Simulation summary

Task: estimate the r²SCAN+DMFT at 600 K result for VSbO$_{3}$ (Pnma, #62) (double counting: following, kelvin: 600).
Answer: magnetic-ion contribution to the states at the poorer edge of the DMFT gap (0 if there is no gap or a wide band sets it) 83 %

Q: What does r²SCAN+DMFT at 600 K with a fixed double counting give for AlTi$_{2}$Se$_{4}$ (P2$_{1}$/m, #11) (double counting: fixed, kelvin: 600)?
A: The magnetic-ion contribution to the states at the poorer edge of the DMFT gap (0 if there is no gap or a wide band sets it) is 0.00 %.

Q: What does r²SCAN+DMFT at 600 K with a fixed double counting give for NbMn$_{2}$Co$_{4}$Sb$_{4}$ (P4/mmm, #123) (double counting: fixed, kelvin: 600)?
A: The magnetic-ion contribution to the states at the poorer edge of the DMFT gap (0 if there is no gap or a wide band sets it) is 0.00 %.

Q: What does r²SCAN+DMFT at 600 K with a fixed double counting give for Co$_{2}$ZrGe (Fm$\bar{3}$m, #225) (double counting: fixed, kelvin: 600)?
A: The magnetic-ion contribution to the states at the poorer edge of the DMFT gap (0 if there is no gap or a wide band sets it) is 0.00 %.